Calculated properties

Compound	System	Theory	Remark	Result
fluorite CeO₂	interstitial Cu atom	r²SCAN with HSE06 band edges	a lower state may be missing; less sure for a partly filled d or f shell; r2SCAN misplaces the host's 4f levels; the host's gap may be too narrow	(+3/+2) defect level above the top of the valence band 0.83 eV; (+3/+2) defect level below the bottom of the conduction band 2.80 eV; (+2/+1) defect level above the top of the valence band 1.41 eV; (+2/+1) defect level below the bottom of the conduction band 2.22 eV
amorphous Si3N4 with 4.3 NH2 and 4.3 NH per nm²	reaction [C5H7O2]* + HfCp(OMe)3 → OMe* + [C5H7O2]Hf(C5H5)(OMe)2 (HfCp(OMe)3 = (cyclopentadienyl)trimethoxohafnium) at a full inhibitor layer of acetylacetone (enol) (bound by Hacac + NH2* → C5H7O2* + NH3; 3.4 per nm²), less one molecule per cell,, 1.16 nm² cell, gas at 10 Pa	transition-state theory on HSE06-D3(BJ)//r²SCAN+rVV10	not checked against measurements; an unconfirmed saddle; its edge-sharing tetrahedra may be unusually reactive; one patch of a glass that a learned potential made; the slab has a lower form; with estimated vibrations	log10(net TOF / s⁻¹) at 150 °C, without competing reactions -32.0; log10(net TOF / s⁻¹) at 250 °C, without competing reactions -27.0; log10(net TOF / s⁻¹) at 350 °C, without competing reactions -23.6